First-principles data

| formula | symmetry | case | method | remark | result |
|---|---|---|---|---|---|
| bare Mo(110) | - | band of the C-H stretch of CH bonded to two C and two Mo (4 modes per cell) at the reacting site before the step C5H5* → C5H4* + H* (earlier: Cp is adsorbed alone), 1.1 nm² cell | rev-vdW-DF2 | such values missed their lab check in r2SCAN+rVV10 | harmonic freq. (intensity-weighted avg.) 3041 cm⁻¹ |
| hydroxylated monoclinic HfO2(001), with 7.6 bridging OH per nm² | - | band of the O-H stretch of hydrogen-bonded OH bonded to two Hf (one mode per cell) at the reacting site before the step O-H* + O-MoO2Cl* → (O)2MoO2* + HCl (earlier: MoO2Cl2 binds at O-H and loses Cl as HCl), 1.1 nm² cell | r2SCAN+rVV10 | such values missed their lab check in r2SCAN+rVV10 | ν̃_harm 3028 cm⁻¹; harmonic wavenumber after deuteration (H → D) 2208 cm⁻¹ |
| unpassivated Ge(100) reconstructed into asymmetric dimers with p(2×2) periodicity | - | band of the rock of CH3 bonded to N (mixed with the antisymmetric N-C stretch of CH3 bonded to N; the 3rd highest in wavenumber of 3 such; 7 modes per cell) at the reacting site after the step Hf(NMe2)4 → Hf(NMe2)3* + NMe2*, 1.3 nm² supercell | DFT-PBEsol | another conformer than in r2SCAN+rVV10; the product may have lower forms | harmonic freq. (intensity-weighted avg.) 1032 cm⁻¹ |
| clean Ir(111) | - | band of the Ir-C stretch of CH2 bonded to C and Ir (one mode per cell) at the reacting site after the step ZnEt2 → ZnEt* + Et*, 1.0 nm² supercell | rev-vdW-DF2 | such values missed their lab check in r2SCAN+rVV10; the product may have lower forms | ν̃_harm 464 cm⁻¹ |
| OH-terminated amorphous InGaZnO4 (6.9 OH nm⁻²) | - | band of the bend of OH bonded to Ga and In (the lower in wavenumber of 2 such; one mode per cell) at the reacting site after the step O-SiH2(NHtBu)* + H2O → O-SiH2(OH)* + tBuNH2 (earlier: SiH2(NHtBu)2 binds at O-H and loses NHtBu as tBuNH2), 1.2 nm² supercell | rev-vdW-DF2 | such values missed their lab check in r2SCAN+rVV10; one small patch, and a learned potential made the glass; the product may have lower forms | ν̃_harm 460 cm⁻¹ |
| α-cristobalite SiO2(101) with 4.9 single silanols per nm² | - | band of the rock of CH3 bonded to C (the 4th highest in wavenumber of 5 such; one mode per cell) at the reacting site after the step O-SiMe3* + [AlMe2(OiPr)]2 → O-Al2Me3(OiPr)2* + SiMe4 (earlier: SiMe3(NMe2) binds at O-H and loses NMe2 as HNMe2), 1.6 nm² cell | DFT-PBEsol | such values missed their lab check in r2SCAN+rVV10; the product may have lower forms | ν̃_harm 498 cm⁻¹ |
| β-Si3N4(0001) surface terminated with 6.0 NH2 and 6.0 NH per nm² | - | band of the antisymmetric deformation of CH3 bonded to C (mixed with the scissor of CH2 bonded to C and N; 2 modes per cell) at the reacting site after the step N-Hf(NH2)(NEtMe)2* + NH3 → N-Hf(NH2)2(NEtMe)* + HNEtMe (earlier: Hf(NEtMe)4 binds at N-H and loses NEtMe as HNEtMe, then NH3 replaces the grafted group's NEtMe with NH2, releasing HNEtMe), 1.5 nm² supercell | r2SCAN+rVV10 | such values missed their lab check in r2SCAN+rVV10; the product may have lower forms | harmonic freq. (intensity-weighted avg.) 1484 cm⁻¹; harmonic wavenumber after deuteration (H → D) 1075 cm⁻¹ |
| fluorinated wurtzite ZnO(10-10), with 11.9 F per nm² | - | band of the antisymmetric Zn-F stretch of F bonded to two Zn (mixed with the antisymmetric Zn-O stretch of O bonded to four Zn; antisymmetric Zn-F stretch of F bonded to three Zn; 9 modes per cell), 1.3 nm² supercell | DFT-PBEsol | such values missed their lab check in r2SCAN+rVV10 | harmonic freq. (intensity-weighted avg.) 402 cm⁻¹ |
| clean Ru(0001) | - | band of the symmetric Ru-Si stretch of Si bonded to three Ru (one mode per cell) at the reacting site after the step SiH2Cl* → SiH2* + Cl* (earlier: SiH2Cl2 dissociates at its bond to Cl), 1.0 nm² supercell | DFT-PBEsol | such values missed their lab check in r2SCAN+rVV10; two H had left the Si atom beforehand, which the equation doesn't show; the product may have lower forms | ν̃_harm 378 cm⁻¹ |
| hydroxylated α-Al2O3(0001), with 15.3 bridging OH per nm² | - | band of the O-H stretch of weakly hydrogen-bonded OH bonded to two Al (the higher in wavenumber of 2 such; one mode per cell) at the reacting site before the step O-SiMe3* + TiCl4 → O-TiCl3* + SiMe3Cl (earlier: SiMe3(NMe2) binds at O-H and loses NMe2 as HNMe2), 1.4 nm² cell | r2SCAN+rVV10 | such values missed their lab check in r2SCAN+rVV10 | ν̃_harm 3890 cm⁻¹; harmonic wavenumber after deuteration (H → D) 2831 cm⁻¹ |
| 4H-SiC | P63mc | Mg on Si's site next to interstitial F, 4H polytype, charge +1, C1 but nearly Cs symmetry, local vibrational mode: the highest of 5, mostly of atoms other than the defect's F and Mg, in a phonon gap | PBEsol at r2SCAN's lattice | its lab check passed, but had no case like this; the ground state's spin is unsure | ν_harm 679 cm⁻¹ |
| ordered Hf0.5Zr0.5O2 | No. 7 | Si-Mg pair (Si_{Hf}–Mg_{Hf}), polar orthorhombic phase, Hf and Zr in alternate (001) planes, charge -2, C1 symmetry, local vibrational mode: the 3rd highest of 3, mostly of atoms other than the defect's Si | DFT-r2SCAN | its lab check passed, but had no case like this | ν_harm 846 cm⁻¹; harmonic wavenumber for ²⁸Si → ³⁰Si isotopic substitution at the Si atom of the defect 845 cm⁻¹; ω_harm (¹⁶O→¹⁸O, one O at 1.65 Å from defect Si) 823 cm⁻¹ |